First-principles data

Compound, Symmetry, Case, Functional, Remark, Result
orthorhombic SrBa3Si2, "Pmc2_1, #26", hole carriers, r2SCAN + spin-orbit coupling, "The undoped crystal's own electrons and holes change the coefficient by 10 μV/K or more up to 10¹⁹ per cm³ at 600 K and up to 10²⁰ at 900 K, and the second set's often at heavier doping and lower temperature too. Those values, of which some even have their sign reversed, hang on the gap, and on giving electrons and holes the same relaxation time. r2SCAN usually makes a gap too narrow. HSE06 gives these bands a gap of 0.60 eV", "highest power factor over relaxation time (with a coefficient of at least 100 microvolt per K, 300 K) 6.2 ×10¹⁰ W/(m K² s)"
trigonal Mo3Te2Se2S2, "P3m1, #156", free carriers (electrons), HSE06 + spin-orbit coupling, -, highest power factor over relaxation time (300 K) 0.73 ×10¹⁰ W/(m K² s); highest power factor over relaxation time (600 K) 1.9 ×10¹⁰ W/(m K² s); highest power factor over relaxation time (900 K) 2.5 ×10¹⁰ W/(m K² s)
Ba2Si, Pnma, electrons, HSE06 + spin-orbit coupling, -, highest power factor over relaxation time (600 K) 9.8 ×10¹⁰ W/(m K² s); highest power factor over relaxation time (900 K) 21 ×10¹⁰ W/(m K² s)
hexagonal GeSb2Te4, -, free carriers (electrons), HSE06 + spin-orbit coupling, -, highest power factor over relaxation time (600 K) 88 ×10¹⁰ W/(m K² s); highest power factor over relaxation time (900 K) 140 ×10¹⁰ W/(m K² s)